1. gaseous bis(acetylacetonato)palladium (Pd(acac)2), Pd atom (bonded to 4 O), isolated molecule: r²SCAN ΔSCF on r²SCAN+rVV10 geometries (remark: its lab check passed, but lacked some of these elements; its calibration, in a metal, may not carry over; less sure for a transition metal in a compound) palladium 3d5/2 ionisation energy referred to the vacuum level and calibrated against one measured line 343.31 eV
2. bare Pd(111) surface, surface Pd atom (bonded to 9 Pd, and to Cl of the adsorbate; level with the adsorbate-free surface's top heavy atom; one of 3 alike) beside the adsorbed product of the step MoO2Cl2 → MoO2Cl* + Cl*, coverage 0.95 per nm²: r²SCAN ΔSCF on r²SCAN+rVV10 geometries (remark: its lab check passed, but had no case like this; the product may have lower forms) binding energy E_b of the palladium 3d5/2 level with respect to the Fermi energy after calibration to one experimental line 335.04 eV, Pd 3d5/2 CLS relative to the substrate component -0.04 eV, initial-state component of the Pd 3d5/2 binding energy shift with respect to the substrate line -0.13 eV, final-state contribution to the Pd 3d5/2 core-level shift relative to the substrate peak 0.09 eV